First-principles data

| Crystal | Symmetry | Case | Theory | Remark | Result |
|---|---|---|---|---|---|
| cubic C | Fd3̄m | N_C–B_C pair, charge -1, spin 1/2, about Cs symmetry, nucleus: C with 4 C at 1.48 to 1.55 Å, 1.48 Å from the atom with the most spin | r²SCAN on HSE06 geometries | in a test radical the isotropic part was over 25% off the all-electron value | isotropic ¹³C hyperfine coupling a -21.0 MHz; axial ¹³C hyperfine coupling b (A∥ = a + 2b) 0.83 MHz |
| melt-quenched amorphous InGaZnO₄ (quench rate 3 K/ps) | - | O atom (bonded to 3 In; 2.83 Å from the defect) at interstitial H (charge +1; as a hydroxyl; nearest metals Ga at 2.5 Å, In at 2.7 Å, Ga at 2.9 Å, In at 3.1 Å and Zn at 3.1 Å) | HSE06 on r²SCAN geometries | such values missed their lab check; a learned potential made the glass | quadrupole coupling C_Q of ¹⁷O 4.87 MHz |
| anatase TiO₂(101) fluorinated to 5.2 terminal and 5.2 bridging F per nm², following replacement of 0.9 O per nm² with 2 F apiece | - | reaction O(surface) + 2 HF(g) → 2 F(surface) + H2O(g), surface unit cell of 1.16 nm² | rev-vdW-DF2//r²SCAN+rVV10 | not checked against measurements; a rebuilt layer, which a real surface needn't reach | mean reaction energy (from zero up to this coverage) -0.20 eV |
| a shorted capacitor of polar (Pca21) HfO2 (001) between Mo(110) electrodes | - | 8 cation planes thick, bcc Mo strained to fit the film, abrupt single-domain model, polarization counted from cubic fluorite, with 1/2 H added for each outermost cation at its top interface, polarized toward the top interface | TASK on r²SCAN+rVV10 geometries | not checked against measurements | shift of the top interface's electron barrier from the stoichiometric interface's -0.13 eV |
| a single Ti adatom on monolayer h-BN | - | - | transition-state theory on rev-vdW-DF2 with r²SCAN+rVV10's prefactor | the same calculation in r2SCAN+rVV10 missed its lab check on barriers | rate per path of hopping in the easiest direction (25 °C) 2.8e+09 s⁻¹; rate per path of hopping in the easiest direction (100 °C) 1.3e+10 s⁻¹; rate per path of hopping in the easiest direction (250 °C) 7.2e+10 s⁻¹; rate per path of hopping in the easiest direction (400 °C) 1.9e+11 s⁻¹ |
| clean Si₀.₂₅Ge₀.₇₅(001)-2×1 | - | band of the bend of SiH bonded to two Ge and Si (2 modes per cell) at the reacting site after the step AsH3(g) → AsH2* + H* (at the two atoms of one dimer (bare Si and bare Si)), 2.5 nm² supercell | GGA-PBEsol | the product may have lower forms | harmonic wavenumber (intensity-weighted mean) 578 cm-1 |
| amorphous In-Ga-Zn oxide (In:Ga:Zn = 2:3:1) | - | Ga atom (neighbours O at 1.84, 1.88 and 1.88 Å; H at 1.54 Å; nearest metal Ga at 2.96 Å; 1.54 Å from the defect) at an O vacancy holding one H (charge -1; as H on metal; the missing O was bonded to 1 In and 2 Ga; nearest metals Ga at 1.7 Å, In at 1.8 Å, Ga at 2.1 Å, Ga at 3.0 Å and Ga at 3.5 Å) | LAK ΔSCF on r²SCAN geometries | not checked against measurements; a learned potential made the glass; the structure isn't a minimum in HSE06; metals trap two of the electrons, and in HSE06 such forms are almost never as stable as charge +1; includes a lasting rearrangement of the glass; without the cell's charged background, about 0.2 eV higher per unit of positive charge | core-level Ga 2p binding-energy shift (relative to its element's mean in the defect-free film) 0.16 eV |
| silicon dangling bond backed by one germanium, one oxygen and one silicon atom near the interface of HfO₂/SiO₂ on Si₀.₅Ge₀.₅(001) strained to the silicon lattice | - | 0.4 Å into the Si0.5Ge0.5 from interface 4, the lower (001) face of Si0.5Ge0.5 against SiO2, total charge 0, reaction: Si• + H2O → Si-OH + H | LC-ωPBE + transition-state theory with a kT/h prefactor | one path at one site in one model; the released atom ends up bonded, not free; not checked against measurements | log10 of the zero-point-corrected reverse rate per second (at 125 °C) -9.2; log10 of the zero-point-corrected reverse rate per second (at 400 °C) 0.1 |
| shorted capacitor of polar (Pca21) ZrO2 (001) on Ti-ended TiN(111) and under Mo(110) | - | 8 cation planes thick, rock-salt TiN and bcc Mo strained to fit the film, abrupt single-domain model, polarization counted from cubic fluorite | PBEsol with a finer k-mesh on r²SCAN+rVV10 geometries | not checked against measurements | energy difference between the polarities (polarized up minus down) -0.52 J/m² |
| homogeneous gas-phase ligand exchange Nb(N(CH₃)₂)5 + SiH₂Cl₂ → Nb(N(CH₃)₂)4Cl + SiH₂ClN(CH₃)₂ | - | - | r²SCAN-D4//ωB97X-D3(BJ) | not checked against measurements | activation enthalpy at 298 K (from separated reactants, singlet path) 21.4 kJ/mol |
| Si₀.₅Ge₀.₅(100) (2×1) reconstruction with one Cl on each atom of the dimers | - | etch step (*Ge)SiCl3 + Cl(g) → *Ge• + SiCl4(g) (Cl• breaking the last Si-Ge back bond, from the Si side; once the site has reacted with 2 Cl2), at a site where one Si atom starts bonded to Cl at 2.07, Cl at 2.07, Cl at 2.09, Cl at 2.68, Ge at 2.55 Å, 1.22 nm² cell | HSE06-D3(BJ)//r²SCAN+rVV10 with a ωB97M-V cluster correction | not checked against measurements; includes the strain of a crowded layer; one random arrangement of the alloy; other bonds change too; without the halogen atom's spin-orbit coupling | reaction energy (from the separated reactants to the separated products) -4.29 eV; reaction energy (from the separated reactants to the adsorbed products, before desorption) -4.66 eV |
| cubic Mo₃Si | Pm3̄n | Brᵢ defect, lowest-energy site, Br coordinated by 1 Si and 3 Mo, host Si atoms pushed off their lattice sites, referenced to Br₂ gas | RPBE on rescaled r²SCAN geometries | not checked against measurements; the small cell strains the interstitial, raising its energy | solution energy (without zero-point energy) 9.77 eV; solution energy (with zero-point energy from r2SCAN) 9.81 eV |
| aqueous reaction SiH₃-OH + H₃O⁺ (acid hydrolysis of the Si-O bond) | - | 3 extra explicit H2O, [etchant] = 1 M, associative pathway | LC-ωPBE-D3(BJ)/SMD//B3LYP-D4 | this method missed its lab check; probably too high, as the hydronium must stay beside the bond | Gibbs energy barrier at 25 °C (largest rise from the reactants or any minimum reached first) 49.0 kJ/mol; log10 of the Eyring rate per bond in s⁻¹ (25 °C, 1 mol/L of etchant) 4.2 |
| Ga-Zn-O in the amorphous phase (Ga:Zn at. ratio 5:1) | - | Ga atom (bonded to 4 O; 2.02 Å from the defect) at an O vacancy (charge +2; the missing O was bonded to 3 Ga; nearest metals Ga at 1.5 Å, Ga at 2.0 Å, Ga at 2.8 Å, Ga at 3.0 Å and Ga at 3.4 Å) | r²SCAN | such values missed their lab check; a learned potential made the glass | quadrupole coupling C_Q of ⁷¹Ga 24.3 MHz; field-gradient asymmetry η 0.47 |
| amorphous In-Ga-Zn oxide (In:Ga:Zn = 1:3:6) | - | Zn atom (bonded to 4 O; 3.96 Å from the defect) at an O vacancy holding two H (charge 0; as two H on metals; the missing O was bonded to 2 Ga and 1 Zn; nearest metals Ga at 1.8 Å, Ga at 1.9 Å, Zn at 2.5 Å, Ga at 2.6 Å and Zn at 3.2 Å) | HSE06 on r²SCAN geometries | such values missed their lab check; a learned potential made the glass | quadrupole coupling C_Q of ⁶⁷Zn -36.8 MHz |
| sapphire (Al₂O₃) | - | F_O–Ca_Al pair, charge -1, spin 1/2, about C1 symmetry, nucleus: Al with 5 O at 1.81 to 2.04 Å, 2.72 Å from the atom with the most spin | PBEsol on HSE06 geometries | this charge is never the stable one; the isotropic part lacks core polarization | isotropic ²⁷Al hyperfine coupling a 154 MHz; axial ²⁷Al hyperfine coupling b (A∥ = a + 2b) 7.82 MHz |
| F_O in a-Ga₂O₃ | - | on a threefold-coordinated O site with Ga neighbors at 1.81, 1.89 and 1.90 Å in the pristine host | HSE | a learned potential made the glass; not checked against measurements; one site in one model | Fermi level, counted upwards from the conduction band minimum, at which the ion takes two electrons and parts into a neutral O vacancy and a distant ion (charge +1) -0.13 eV |
| near-surface diffusion of Cl away from the bulk in Al/Ni-terminated NiAl(110) | - | 1.4 Cl atoms/nm², from the most stable site 2.15–4.3 Å below the surface to the most stable surface site | rev-vdW-DF2 | not checked against measurements; the saddle leads to a state with a displaced host atom; not the effective barrier, as the route passes a lower minimum that would trap the atom | energy of the saddle point relative to the starting site (without zero-point energy) 0.10 eV |
| baddeleyite-type HfO₂ | - | Nb_Hf–La_Hf pair, charge +2, spin 1, about C1 symmetry, nucleus: O with 1 O at 2.09 Å and 4 Hf at 2.20 to 2.51 Å, 8.06 Å from the atom with the most spin | DD-PBE0 on HSE06 geometries | - | isotropic ¹⁷O hyperfine coupling a -35.6 MHz; axial ¹⁷O hyperfine coupling b (A∥ = a + 2b) -38.9 MHz; quadrupole coupling eQVzz/h of ¹⁷O -7.41 MHz; net spin on the atom (in its Voronoi cell) 0.478 electrons |
| lone Mn atom adsorbed on Ti(0001) with both in-plane lattice constants expanded by 3% | - | - | transition-state theory on r²SCAN+rVV10 with PBEsol's prefactor | not checked against measurements; the search for paths was incomplete; functionals disagree on its spin; only a scale, as the barrier is under 3 kT | rate per path of hopping in the easiest direction (25 °C) 6.6e+11 s⁻¹; rate per path of hopping in the easiest direction (100 °C) 8.5e+11 s⁻¹; rate per path of hopping in the easiest direction (250 °C) 1.1e+12 s⁻¹; rate per path of hopping in the easiest direction (400 °C) 1.3e+12 s⁻¹ |
| P out-diffusion at the Pd(111) surface | - | P_sub → P_ads at 1.7 atoms nm⁻², minimum-energy sites, subsurface site taken within the first 2.15 Å | rev-vdW-DF2 | not checked against measurements | overall barrier (without zero-point energy) 1.19 eV; zero-point correction to the barrier -0.03 eV; rate prefactor (300 °C) 8.9e+12 s⁻¹ |
| H-covered Au(100) at a coverage of 23.8 H atoms/nm², starting from the clean surface | - | reaction H(g) → H(surface), surface unit cell of 1.34 nm² | r²SCAN+rVV10 | this method missed its lab check; a rebuilt layer, which a real surface needn't reach | mean reaction energy (from zero up to this coverage) -2.09 eV |
| hexagonal GaN | - | Ca_Ga–B_Ga pair, total magnetic moment 1 μB for q = 0 and 0 μB for q = -1 | DD-r²SCAN | such values missed their lab check | relaxation energy (charge 0, from the geometry of charge -1) 0.73 eV; Huang Rhys factor (charge 0, from the geometry of charge -1) 19; effective phonon energy (charge 0, along the 0/-1 configuration coordinate) 33 meV; relaxation energy (charge -1, from the geometry of charge 0) 0.77 eV; Huang Rhys factor (charge -1, from the geometry of charge 0) 20; effective phonon energy (charge -1, along the 0/-1 configuration coordinate) 33 meV |
| HfSiO4 | I41/amd | B on Si's site next to interstitial H, charge -1, spin 1/2, about C1 symmetry, nucleus: O with 1 Si at 1.65 Å and 2 Hf at 2.10 to 2.12 Å, 2.61 Å from the atom with the most spin | HSE | this charge is never the stable one | net p spin on the atom (in its PAW sphere) 0.035 electrons |